Formula	System	Method	Remark	Intrinsic coercive field from the path's steepest slope (forward) [MV/cm]	Intrinsic coercive field from the path's steepest slope (backward) [MV/cm]
FE-phase ZrO₂ (Pca21) with [Y] = 6.25% of cation sites, compensating [V_O] = 1.56% of O sites and the dopants filling consecutive cation c-planes one by one	stress: 0, cell: Zr₃₀Y₂O₆₃, polarization switching: homogeneous, path: via tetragonal	r2SCAN+rVV10	this method missed its lab check; real films switch at far lower fields	5.0	4.9
wurtzite AlN with Zn on 4.17% of the cation sites and Zr on 4.17% of the cation sites	stress-free, one quasi-random Al44Zn2Zr2N48 cell, uniform polarization reversal through the layered hexagonal structure	DFT (PBEsol)	the same calculation in r2SCAN+rVV10 missed its lab check; real films switch at far lower fields	24.1	24.2
polar orthorhombic (Pca21) HfO2 with Sr on 3.12% of the cation sites and compensating vacancies on 1.56% of the O sites	(111) film at 0% biaxial strain, one quasi-random Hf31SrO63 cell, uniform polarization reversal with oxygen crossing the cation planes, through Pbcm	DFT (PBEsol)	the same calculation in r2SCAN+rVV10 missed its lab check; real films switch at far lower fields	20.2	18.6
polar Pca2₁ phase of ZrO₂ with 6.25 cat.% Lu and compensating vacancies on 1.56% of O sites	fully relaxed at zero stress, one Zr₃₀Lu₂O₆₃ special quasirandom structure, uniform switching path that exchanges the polar and spacer layers	DFT (r2SCAN)	the same calculation in r2SCAN+rVV10 missed its lab check; real films switch at far lower fields	7.6	6.6